Simulation summary

- Co₂Cu₄AgAl (Pmm2): BEEF-vdW (remark: doubtful: it includes the strain energy of another functional's geometry) formation energy 0.08 eV per atom
- Nb2Pt2S4Te3Se (P1): PET-OMAD-S (machine-learned potential) (remark: doubtful: it includes the strain energy of another functional's geometry) formation energy -0.58 eV per atom
- InSb₃STe₅ (Cm), two-dimensional structure, 1 monolayer: vdW-DF3-opt2 (remark: doubtful: it includes the strain energy of another functional's geometry) formation energy -0.13 eV per atom
- Zr₂Ti₂CrN₅ (I4mm): PET-OMat-S (machine-learned potential) (remark: not the ground state) formation energy -1.47 eV per atom
- Sr₂Ag₆In (P-3m1): PBEsol+SOC (remark: doubtful: it includes the strain energy of another functional's geometry) formation energy -0.21 eV per atom
- AsTeS₂ (P1): r2SCAN+rVV10 (remark: doubtful: it includes the strain energy of another functional's geometry) formation energy -0.09 eV per atom
- VSn₂TaTe₈ (P2/m): rev-vdW-DF2 formation energy -0.20 eV per atom
- Ba4As2Se (Fd-3m): r2SCAN+D3(BJ) (remark: doubtful: it includes the strain energy of another functional's geometry) formation energy -1.52 eV per atom
- Ce₃SnS₈ (Pm-3m): SevenNet-0 (machine-learned potential) formation energy -1.32 eV per atom
- HfTaNb (P3m1): r2SCAN+SOC (remark: doubtful: it includes the strain energy of another functional's geometry) formation energy 0.06 eV per atom
- TiSTe (R-3m), two-dimensional structure, 1 monolayer: rVV10 formation energy -0.97 eV per atom
- BaAu₂SnSe₂S₂ (C2): DFT (PBEsol) formation energy -0.72 eV per atom
- NaCu4S4 (P-3m1): DFT (r2SCAN) formation energy -0.50 eV per atom
- Y3Ru2Zn (P4/mmm): BEEF-vdW (remark: doubtful: it includes the strain energy of another functional's geometry) formation energy -0.40 eV per atom
- TaRhNi₄ (F-43m): rev-vdW-DF2 formation energy -0.30 eV per atom
- Ga₂Mg₃Bi₃ (Fmmm): LAK (remark: doubtful: it includes the strain energy of another functional's geometry) formation energy 0.19 eV per atom